Calculations on Ti₂Ag₅F₁₃ (space group C2/m, monoclinic) (+1.5% equibiaxial strain in (001)) with r2SCAN+rVV10 yield a theoretical minimum direct band gap of 2.128 eV.
Calculations on WMoS3Te (space group P3m1) (+1% biaxial strain in the (0001) plane) with PBE0@PBE (remark: doubtful: the step to a band edge, which was taken from another method's bands, may not hold here) yield a theoretical minimum direct band gap of 2.301 eV.
With PBE0@PBE, we obtain for Y₄AsO₄Cl (space group P2/m, monoclinic) (+1% strain along [010], no Poisson relaxation) a theoretical minimum direct band gap of 2.746 eV.
Calculations on CuBiSeO (space group P4/nmm, tetragonal) with B3LYP yield a theoretical minimum direct band gap of 1.616 eV.
With HSE06@PBE, we obtain for PbZnSeTe (space group R3m) a theoretical minimum direct band gap of 1.276 eV.
Calculations on ordered Si₀.₅Sn₀.₅ (space group P3m1, trigonal) with hybrid DFT (HSE06) yield a theoretical minimum direct band gap of 1.002 eV.
Calculations on pre-perovskite PbTiO3 (space group I4/m) (+2% biaxial strain in the (110) plane, other dimensions held) with DFT-PBEsol yield a theoretical minimum direct band gap of 2.123 eV.
Calculations on gallium orthovanadate (space group Cmmm, orthorhombic) with DFT-PBEsol yield a theoretical minimum direct band gap of 0.409 eV.